When Tc9MoLi11O40 [Amm2, orthorhombic] is calculated with r2SCAN meta-GGA, the net spin moment is 0.00 μB/atom.

When ThCr2Si2-type Ir2LuSi2 is calculated with DFT (PBE), the net spin moment is 0.00 μB/atom.

When Sr2AsCl [R-3m, rhombohedral] is calculated with HSEsol, the net spin moment is 0.00 μB/atom.

We ran r2SCAN meta-GGA on CrMnKSe2 [I-4m2, tetragonal] and found that its net spin moment is 0.00 μB/atom.

When PaKOF4 [P-1, triclinic] is calculated with r2SCAN meta-GGA, the net spin moment is 0.00 μB/atom.

We ran DFT (PBE) on TbRbTe2 [P63/mmc, hexagonal] (remark: 4f moments left out) and found that its net spin moment is 0.00 μB/atom.

We ran r2SCAN+U on VNiF4 [I-4m2, tetragonal] and found that its net spin moment is 0.00 μB/atom.

When LiBC2 [C2/m, monoclinic] is calculated with r2SCAN meta-GGA, the net spin moment is 0.00 μB/atom.